Computed values

amorphous Al2O3 with 7.2 OH per nm², reaction AlMe3 → AlMe2* + Me* (AlMe3 = trimethylaluminium) at a full inhibitor layer of acetic acid (bound by AcOH + OH* → C2H3O2* + H2O; 5.4 per nm²), less one molecule per cell,, 1.11 nm² cell
functional: ωB97M-V//r²SCAN+rVV10
remark: not checked against measurements; one patch of a glass that a learned potential made; other bonds change too; the reference layer relaxed to a lower form; the slab has a lower form
reaction energy from the separated reactants to the adsorbed products: 0.24 eV

H/Si(001)-(2×1), H-covered everywhere but the reaction site, reaction SiH2(g) → SiH2* (addition to dangling bonds; the Si atom bridges the two sites) at the two atoms of one dimer (bare Ge and bare Ge), periodic surface cell, 2.36 nm²
functional: ωB97M-V//r²SCAN+rVV10
remark: not checked against measurements; a structure isn't fully relaxed
reaction energy at the most stable site found, from separated reactants to product: -3.12 eV

loss of one F atom from adsorbed SiHF to the Ir(111) surface, leaving SiH* and F*
functional: rev-vdW-DF2
remark: not checked against measurements
surface reaction energy ΔE, each adsorbate in its own cell: 1.10 eV

clean ruthenium (0001) surface, reaction RuO4 → RuO3* + O* at a full inhibitor layer of methanethiol (bound by MeSH → CH3S* + ½ H2; 6.3 per nm²), less one molecule per cell,, simulation cell cross-section 1.57 nm²
functional: rev-vdW-DF2//r²SCAN+rVV10
remark: not checked against measurements; its electronic state is in doubt; the inhibitors move aside, over an unknown barrier
reaction energy from the separated reactants to the adsorbed products: -4.24 eV

SiN(ads) → N(ads) + Si(ads) on CoSi(100) (Co/Si termination)
functional: rev-vdW-DF2
remark: not checked against measurements
surface reaction energy ΔE, each adsorbate in its own cell: 0.57 eV

surface reaction HCOOH_ads → HCOO_ads + H_ads on Rh(111) with 6.0 × 10¹⁴ cm⁻² of preadsorbed Cl, cell cross-section 1.01 nm^2
functional: rev-vdW-DF2
remark: not checked against measurements
surface reaction energy ΔE, each adsorbate in its own cell: -0.19 eV

the reaction CH3OH* + I* → CH3O* + HI* on Mo(110)
functional: r²SCAN+rVV10//rev-vdW-DF2
remark: not checked against measurements
surface reaction energy ΔE, each adsorbate in its own cell: 0.97 eV

(110) surface of tungsten carrying 3.5 Cl per nm² on the terrace, etch step *WOCl + *Cl → WOCl2(g) (the W is an adatom, and takes Cl from the terrace), 1.13 nm^2 surface supercell
functional: r²SCAN+rVV10
remark: not checked against measurements; the open-shell product is less sure
ΔE to the separated products: 6.34 eV
reaction energy of the product desorption step: 5.24 eV
product desorption energy from the most stable adsorption geometry found: 5.52 eV

reaction AlH(Me-amd)* → Al(Me-amd)* + H* on Al-terminated RuAl(100), Me-amd: N,N'-dimethylacetamidinate
functional: r²SCAN+rVV10//rev-vdW-DF2
remark: this method puts whole depositions too far uphill
surface reaction energy ΔE, each adsorbate in its own cell: 0.82 eV

methylated amorphous SiO2 as a model for SiOCH, with 2.8 Si–CH3 nm⁻² and 1.4 OH nm⁻², reaction O-H* + SiH3Cl → O-SiH3* + HCl, simulation cell cross-section 1.45 nm²
functional: ωB97M-V//r²SCAN+rVV10
remark: not checked against measurements; one patch of a glass that a learned potential made; the slab may have a lower form
reaction energy from the separated reactants to the adsorbed products: -0.46 eV
overall reaction energy, separated reactants to separated products: -0.22 eV
byproduct desorption energy, E_des: 0.23 eV

amorphous Si2N2O functionalized with NH2 at 1.7/nm², OH at 3.4/nm² and NH at 3.4/nm², reaction C3H9OSi* + H* → C3H10OSi at a full inhibitor layer of (dimethylamino)trimethylsilane (bound by SiMe3(NMe2) + H* → SiC3H9* + C2H7N; 2.5 per nm²), simulation cell cross-section 1.18 nm²
functional: r²SCAN+rVV10
remark: this method missed its lab check on layers' densities and losses; its edge-sharing tetrahedra may be unusually reactive; one patch of a glass that a learned potential made; the slab has a lower form
reaction energy ΔE, products fully separated: 3.98 eV

clean TiN(100), reaction RuO4 → RuO3* + O* at a full inhibitor layer of benzotriazole (bound by benzotriazole → C6H4N3* + ½ H2; 5.0 per nm²), less one molecule per cell,, simulation cell cross-section 1.78 nm²
functional: rev-vdW-DF2//r²SCAN+rVV10
remark: not checked against measurements
reaction energy from the separated reactants to the adsorbed products: -3.58 eV

amorphous SiBCN with 8 at.% H (Si28B24N54C8H10 model), reaction Si-C + H2 → Si-H + H-C of one molecule with one Si-C bond, one 1.82 Å Si-C bond singled out for a low TS, attacked Si center bearing 3 N and 1 C, outgoing C attached to 1 B and 2 Si with its other bonds 106° and 133° from the one that breaks
functional: r²SCAN+rVV10
remark: this method missed its lab check on reaction energies; the glass is a bond-switching model; other bonds change too; this glass's gap and easiest reactions may be those of defects; the attacked bond doesn't fully break; counted from a lower form of the glass
overall reaction energy from the free gas molecule and guest-free glass to the product (negative if downhill): 0.30 eV

*CH3Cl → *CH3 + *Cl on the Al/Ir-terminated IrAl(110) facet
functional: RPBE//rev-vdW-DF2
remark: not checked against measurements
surface reaction energy ΔE, each adsorbate in its own cell: -0.88 eV

the reaction AlH(CH3)2* → AlH(CH3)* + CH3* on Al/Sc-terminated Al3Sc(111)
functional: r²SCAN+rVV10//rev-vdW-DF2
remark: this method puts whole depositions too far uphill
surface reaction energy ΔE, each adsorbate in its own cell: -0.18 eV

NH(ads) → H(ads) + N(ads) on HfN(100) (Hf/N termination)
functional: rev-vdW-DF2
remark: not checked against measurements; the program warned about an electronic state
surface reaction energy ΔE, each adsorbate in its own cell: 0.97 eV

formation of Mo(NH3)F* and F* from Mo(NH3)F2* on the Mo/N-terminated β-Mo2N(001) slab
functional: r²SCAN+rVV10//rev-vdW-DF2
remark: this method puts whole depositions too far uphill
surface reaction energy ΔE, each adsorbate in its own cell: 0.65 eV

*CH3NH2 → *CH3NH + *H on NbSi2(10-12) (Si-terminated)
functional: RPBE//rev-vdW-DF2
remark: not checked against measurements; the surface itself rearranges
surface reaction energy ΔE, each adsorbate in its own cell: -0.69 eV

*CO2 → *CO + *O on TaSi2(10-12) (Si-terminated)
functional: rev-vdW-DF2
remark: not checked against measurements; the surface itself rearranges
surface reaction energy ΔE, each adsorbate in its own cell: -1.49 eV

the reaction H2O* + O* → 2 OH* on Ni(111)
functional: r²SCAN+rVV10//rev-vdW-DF2
remark: not checked against measurements
surface reaction energy ΔE, each adsorbate in its own cell: -0.70 eV

(0001) face of β-Si3N4 bearing 6.0 NH2 and 6.0 NH per 100 Å², reaction N-SiH2I* + N → N-SiHI* + NH (hydrogen abstraction by a radical; following N-H* + SiH2I2 → N-SiH2I* + HI; the grafted Si is bonded to one NH of the surface), slab area 1.50 nm² per cell
functional: rev-vdW-DF2//r²SCAN+rVV10
remark: not checked against measurements
overall reaction energy ΔE (isolated reactants → isolated products): 0.09 eV
energy change on going from infinitely separated reactants to surface-bound products, before any desorb: -0.14 eV
energy cost of releasing the product molecule from the surface into the gas phase: 0.22 eV

loss of one H atom from adsorbed CH2C(N)CH2O to the Cu(111) surface, leaving CH2C(N)CHO* and H*
functional: optB88-vdW//rev-vdW-DF2
remark: not checked against measurements
surface reaction energy ΔE, each adsorbate in its own cell: 0.01 eV

H-covered Ge(110) surface, apart from the reacting sites, reaction Ge2H6(g) → GeH3* + GeH3* (dissociative adsorption) at two bonded surface atoms (bare Ge and bare Ge), periodic surface cell, 1.36 nm²
functional: HSE06-D3(BJ)//r²SCAN+rVV10 with a ωB97M-V cluster correction
remark: not checked against measurements; other bonds change too; the product isn't quite the equation's
reaction energy relative to the separated reactants: -0.69 eV

OH-terminated amorphous HfO2 (6.7 OH nm⁻²), reaction O-H* + HfCp2Me2 → O-Hf(C5H5)2Me* + CH4 (HfCp2Me2 = bis(cyclopentadienyl)dimethylhafnium), simulation cell cross-section 1.19 nm²
functional: HSE06-D3(BJ)//r²SCAN+rVV10
remark: not checked against measurements; one patch of a glass that a learned potential made
reaction energy from the separated reactants to the adsorbed products: -2.77 eV
overall reaction energy, separated reactants to separated products: -2.41 eV
byproduct desorption energy, E_des: 0.36 eV

the reaction (CH3)3CNH* → (CH3)3CN* + H* on Mo/Si-terminated tetragonal MoSi2(110)
functional: optB88-vdW//rev-vdW-DF2
remark: not checked against measurements
surface reaction energy ΔE, each adsorbate in its own cell: -0.67 eV

elementary step Al(N(CH3)2)F* → F* + Al(N(CH3)2)* on the Al/Co termination of CoAl(110)
functional: RPBE//rev-vdW-DF2
remark: this method puts whole depositions too far uphill
surface reaction energy ΔE, each adsorbate in its own cell: 0.65 eV

amorphous SiOCN with 11 at.% H (Si40O40N18C10H14 model), reaction Si-N + HF → Si-F + H-N of one molecule with one Si-N bond, for one 1.75 Å bond chosen to give a low-energy product, with 2 O plus 2 N around the Si under attack and 3 Si around the leaving N, at 125° and 126° to the bond
functional: r²SCAN+rVV10
remark: this method missed its lab check on reaction energies; the glass is a bond-switching model
overall reaction energy from the free gas molecule and guest-free glass to the product (negative if downhill): -1.75 eV

*CH3N(CH3)CHCH(CH3)O → *CH3N(CH2)CHCH(CH3)O + *H on NiSi2(111) (Si-terminated)
functional: RPBE//rev-vdW-DF2
remark: not checked against measurements
surface reaction energy ΔE, each adsorbate in its own cell: -0.11 eV

amorphous sp² network of BN, reaction B-N + H2 → B-H + H-N of one molecule with one B-N bond, single reaction site picked for a low TS: breaking bond 1.48 Å, first shell of attacked B 3 N, first shell of leaving N 3 B, angles to the bond at leaving atom 102° and 143°
functional: r²SCAN+rVV10
remark: this method missed its lab check on reaction energies; the glass is a bond-switching model; other bonds change too
overall reaction energy from the free gas molecule and guest-free glass to the product (negative if downhill): -1.59 eV

glassy Zr2Al2O7, reaction Al-O + NH3 → Al-NH2 + H-O of one molecule with one Al-O bond, at a representative 1.96 Å Al–O bond, with the attacked Al coordinated by 5 O, and the leaving O by 1 Al and 2 Zr at 102° and 139° to that bond
functional: rev-vdW-DF2 on r²SCAN+rVV10 geometries
remark: the same calculation in r2SCAN+rVV10 missed its lab check on reaction energies; a learned potential made the glass; other bonds change too; the search is unsure in glasses with a metal; the attacked bond doesn't fully break
overall reaction energy from the free gas molecule and guest-free glass to the product (negative if downhill): 1.71 eV

*SiClF2 → *SiClF + *F on the Ni/Si-terminated NiSi(111) facet
functional: optB88-vdW//rev-vdW-DF2
remark: not checked against measurements
surface reaction energy ΔE, each adsorbate in its own cell: -0.32 eV

the reaction SiCl3F* → SiCl3* + F* on Si-terminated CoSi2(111)
functional: optB88-vdW//rev-vdW-DF2
remark: not checked against measurements
surface reaction energy ΔE, each adsorbate in its own cell: -0.45 eV